First-principles data

monoclinic TiCu2CaO4 (P2/c, monoclinic)
functional: r²SCAN
ρ: 4.45 g/cm3
signed distance to the hull of all other phases (positive above): 66 meV per atom
cohesive energy (E_coh): 5.51 eV/atom

double perovskite MoMgBa2O6
functional: r2SCAN+rVV10
ρ: 6.21 g/cm3
cohesive energy (E_coh): 5.89 eV/atom